{"compound": "(211) ZnZr surface", "space_group": "Pm3̄m, No. 221", "method": "r2SCAN+rVV10", "workfunction [eV]": 3.85}
{"compound": "Mn2Pd5Zn", "space_group": "Pbam", "system": "(010) surface", "method": "r2SCAN", "workfunction [eV]": 4.40}
{"compound": "(001) PtTe₂Th₃ surface", "space_group": "C2/m, No. 12", "method": "r2SCAN+rVV10", "workfunction [eV]": 4.19}
{"compound": "SrNiIn4", "space_group": "Cmcm", "system": "(112) surface, no spin", "method": "r2SCAN", "workfunction [eV]": 3.73}